First-principles data

When a C–vacancy defect pair (C_S–V_W) in tungstenite (WS2) in P6_3/mmc (2H polytype, at the measured lattice, charge -2, C1 symmetry, local vibrational mode: the 2nd highest of 4) is calculated with r2SCAN, the harmonic vibrational frequency is 749 cm-1 and the vibrational frequency in the harmonic approximation with the defect's C labelled as ¹³C rather than ¹²C is 725 cm-1.
We ran PBEsol at r2SCAN's lattice on a B–vacancy defect pair (B_Ga–V_N) in GaN (charge +1, C3v symmetry, local vibrational mode: the 2nd highest of 5, mostly of atoms other than the defect's B) and found that its harmonic vibrational frequency is 787 cm-1.